Calculated properties

PtSeS on Mo0.25W0.75S2 by r2SCAN+rVV10 => adhesion energy 16.0 meV/Å^2, interlayer distance 3.38 angstrom, interlayer dipole step 0.0437 eV
selenium dioxide (100)/tungsten diselenide (0001) interface by r2SCAN+rVV10 => work of separation per unit area 0.181 J m-2, d_min (film–substrate) 2.89 angstrom, dipole potential step across the interface -0.0797 eV
tantalum(110)/lanthanum rhodate (001) interface by r2SCAN+rVV10 (remark: this method failed a lab check: work of separation) => work of separation per unit area 4.92 J m-2
molybdenum phosphide (10-10)/vanadium phosphide (10-10) interface by r2SCAN+rVV10 => work of separation per unit area 2.74 J m-2, d_min (film–substrate) 2.45 angstrom, contact potential 0.465 eV
amorphous Al0.6Ca0.4O1.3/gallium nitride gate stack by r2SCAN with hybrid band edges (remark: a learned potential made the glass) => VBO (semiconductor − the insulator) 1.27 eV
hafnium(0001)/La4Ti3O12(0001) contact by r2SCAN+rVV10 with HSE06 band edges (remark: this method failed a lab check: a barrier's change between two metals on one substrate) => Φ_Bn 0.344 eV, Φ_Bp 4.15 eV
Ibam Ba2ZnSb2(010) on Pbca HfO2(010) by r2SCAN+rVV10 => work of separation per unit area 1.15 J m-2, d_min (film–substrate) 2.54 angstrom, dipole potential step across the interface -1.10 eV
lanthanum lutetium oxide (001) with an YAG(110) overlayer by r2SCAN+rVV10 with HSE06 band edges => VBO (film − the substrate) -0.823 eV, CBO (film − the substrate) -1.13 eV
tantalum diboride (0001)/tungsten disulfide (0001) interface by r2SCAN+rVV10 (remark: this method failed a lab check: work of separation) => work of separation per unit area 2.19 J m-2
magnesium(0001)/cobalt monosilicide (111) interface by r2SCAN+rVV10 => work of separation per unit area 2.55 J m-2, d_min (film–substrate) 2.52 angstrom, contact potential -1.24 eV
Cu on InAlP2(001) by DFT (r2SCAN) => interfacial energy γ 1.07 J m-2
copper(110)/magnesium phosphide (110) interface by r2SCAN+rVV10 (remark: this method failed a lab check: work of separation) => work of separation per unit area 1.81 J m-2